When rock salt scandium monoselenide is calculated with DFT (PBE), the N(E) within ~0.2 eV of E_F is 0.644 states/eV per atom, the mean Fermi velocity ⟨v_F⟩ is 6.258 10⁵ m/s, the arithmetic mean of the Voigt and Reuss shear moduli is 39.03 GPa, the VRH-averaged elastic modulus E is 101.1 GPa, the elastic stiffness c11 is 195.6 GPa and the elastic stiffness c12 is 25.40 GPa.
We ran rev-vdW-DF2 on PdAsSe (No. 71) and found that its N(E) within ~0.2 eV of E_F is 0.603 states/eV per atom.
When TiHfC2 (No. 166) (ε_biax = -2.25% in the (0001) plane, all other strains zero) is calculated with LAK, the N(E) within ~0.2 eV of E_F is 0.115 states/eV per atom.
We ran DFT-LDA on WPF (No. 187) (pressurized to 1 GPa) and found that its N(E) within ~0.2 eV of E_F is 0.875 states/eV per atom.
We ran DFT (PBE) on ScY (No. 187) (ε_biax = +2.4% in the (0001) plane, all other strains zero) and found that its N(E) within ~0.2 eV of E_F is 1.968 states/eV per atom, its mean Fermi velocity ⟨v_F⟩ is 2.416 10⁵ m/s, its energy relative to the unstrained structure is 11.01 meV atom⁻¹ and its ⟨σ_∥⟩ (tension positive) is 2.453 GPa.
When PdPt (No. 221) (constrained to the CoPd lattice) is calculated with DFT-LDA, the N(E) within ~0.2 eV of E_F is 0.849 states/eV per atom and the mean Fermi velocity ⟨v_F⟩ is 6.566 10⁵ m/s.
When RuBiO3 (No. 161) (+1.2% [0001] uniaxial strain) is calculated with DFT (PBE), the N(E) within ~0.2 eV of E_F is 0.675 states/eV per atom.
When Ba2ZrVS6 (P-3m1) (-1.5% biaxial strain in the (11-20) plane) is calculated with DFT (PBE) (remark: doubtful), the N(E) within ~0.2 eV of E_F is 0.322 states/eV per atom and the spin polarization ratio near the Fermi energy is 50.03 %.
When Mo4Ta2NbHf (No. 123) is calculated with AM05, the N(E) within ~0.2 eV of E_F is 0.969 states/eV per atom.
We ran DFT-LDA on Mo3Nb5 (No. 155) (remark: doubtful) and found that its N(E) within ~0.2 eV of E_F is 1.103 states/eV per atom.
We ran r2SCAN+D3(BJ) on cadmium (No. 229) and found that its N(E) within ~0.2 eV of E_F is 0.392 states/eV per atom.
When Co2SSb2O (No. 6) ((010) in-plane biaxial strain of -0.75%) is calculated with DFT (PBE) (remark: doubtful), the N(E) within ~0.2 eV of E_F is 0.221 states/eV per atom.
When molybdenum phosphide (No. 187) (uniaxially strained by +1.6% along [0001], zero transverse strain) is calculated with DFT (PBE), the N(E) within ~0.2 eV of E_F is 0.408 states/eV per atom, the mean Fermi velocity ⟨v_F⟩ is 6.009 10⁵ m/s, the energy relative to the unstrained structure is 5.484 meV atom⁻¹ and the uniaxial tensile stress (negative in compression) is 7.377 GPa.
We ran BLYP on TiWSi2 (No. 26) (+1.5% [010] uniaxial strain) and found that its N(E) within ~0.2 eV of E_F is 0.725 states/eV per atom.
When NbTiO4 (No. 166) (constrained to the HfNbO4 lattice) is calculated with DFT (PBE), the N(E) within ~0.2 eV of E_F is 0.737 states/eV per atom, the spin polarization ratio near the Fermi energy is 98.66 % and the highest spin magnetic moment among all atomic sites is 0.518 μ_B.
We ran DFT-LDA on GeBiSbS4 (No. 160) (constrained to the GeBiSbSe4 lattice) (remark: doubtful) and found that its N(E) within ~0.2 eV of E_F is 0.094 states/eV per atom.
We ran DFT (PBEsol) on TiMoPt2Ni2 (C2/m) (+2% biaxial strain in the (001) plane) and found that its N(E) within ~0.2 eV of E_F is 0.763 states/eV per atom.
When Hg2SSe (No. 166) is calculated with PW91, the N(E) within ~0.2 eV of E_F is 0.425 states/eV per atom and the mean Fermi velocity ⟨v_F⟩ is 4.569 10⁵ m/s.
When Ir2RuW (No. 25) (uniaxially strained by +2% along [001], zero transverse strain) is calculated with r2SCAN+rVV10, the N(E) within ~0.2 eV of E_F is 0.535 states/eV per atom and the mean Fermi velocity ⟨v_F⟩ is 5.308 10⁵ m/s.
We ran DFT (PBEsol) on Rh3AgPt (No. 160) and found that its N(E) within ~0.2 eV of E_F is 1.530 states/eV per atom.
We ran MS2 on BiInPd2 (No. 31) (constrained to the Pd2InSb lattice) and found that its N(E) within ~0.2 eV of E_F is 0.287 states/eV per atom.
We ran r2SCAN meta-GGA on an atomically thin sheet of AlPd5I2 and found that its N(E) within ~0.2 eV of E_F is 0.300 states/eV per atom.
When copper(II) chloride (No. 123) is calculated with GFN1-xTB (tight binding), the N(E) within ~0.2 eV of E_F is 0.482 states/eV per atom, the mean Fermi velocity ⟨v_F⟩ is 3.669 10⁵ m/s, the elastic stiffness c11 is 160.2 GPa, the elastic stiffness c12 is 55.50 GPa, the elastic stiffness c13 is 2.96 GPa and the elastic stiffness c33 is 23.10 GPa.
We ran DFT (PBEsol) on B2 RuGa (No. 221) and found that its N(E) within ~0.2 eV of E_F is 0.879 states/eV per atom, its mean Fermi velocity ⟨v_F⟩ is 4.879 10⁵ m/s, its arithmetic mean of the Voigt and Reuss shear moduli is 102.8 GPa, its VRH-averaged elastic modulus E is 268.6 GPa, its elastic stiffness c11 is 334.5 GPa and its elastic stiffness c12 is 179.2 GPa.